* PdS (palladium sulfide) (P4₂/mmc): r2SCAN GH 21.46 GPa, VRH-averaged elastic modulus E 60.51 GPa, c11 159.2 GPa, c12 48.00 GPa, c13 102.6 GPa, c33 246.8 GPa
* Se (selenium) (P3₁21), point defect V_Se⁰, 27-atom supercell, elemental reference states: PBE+D3(BJ) formation energy 1.30 eV
* GaP (gallium phosphide), (110)-oriented slab, ~10 Å thick: r2SCAN electron affinity χ 4.37 eV
* Ba-Al compound BaAl₄ (I4/mmm), (100) slab, 6.8-Å-thick slab: PBEsol ⟨dNN⟩ 2.844 Å, vertical distance between the film's topmost and bottommost nuclei 4.793 Å, minimum interatomic distance 2.655 Å
* manganese iron germanide Mn₃Fe₃Ge₂ (Amm2), point defect Cᵢ⁰, supercell size: 32 atoms: PBE density of states within about 0.4 eV of the Fermi energy 0.912 states/eV per atom, DOS spin polarization near EF -1.38 %, net spin magnetisation per cell 41.48 μB, largest local spin magnetic moment μ_spin 2.031 μB
* AlTaO4 (C2/m), (001) surface, 12.3 Å film: PBE0@PBE calculated minimum direct band gap 6.660 eV
* Pb₃SSeTe(100) surface (I4mm), 8.7-Å-thick slab: HSE06@PBE electron affinity χ 3.75 eV
* tantalum molybdenum nitride TaMoN₂ (P3m1), point defect Mo_Ta⁰ (site 2 of 2), supercell size: 32 atoms: PBEsol density of states within about 0.4 eV of the Fermi energy 0.321 states/eV per atom
* diamond cubic Si (Fd-3m), (001) surface, 5.4 Å film, hydrogen-capped: HSE06@PBE electron affinity χ 3.06 eV
* ordered CsBr₀.₂₅Cl₀.₇₅ (Im-3m): PBEsol ρ 4.261 g/cm³, ⟨dNN⟩ 3.568 Å, length of lattice vector a 8.240 Å, average bond length from Br to its 8 closest atoms 3.568 Å, average bond length from Cl to its 8 closest atoms 3.568 Å
* ordered Hf₀.₅Zr₀.₅Se₃, freestanding sheet: PET-MAD-S 1.6 (machine-learned potential) enthalpy of formation -1.19 eV/atom
* rhombohedral indium monoselenide, freestanding sheet, 3 ML: PBE+D3(BJ) ⟨dNN⟩ 2.662 Å, out-of-plane distance between the outermost atoms 21.98 Å, average spacing between adjacent layers 8.304 Å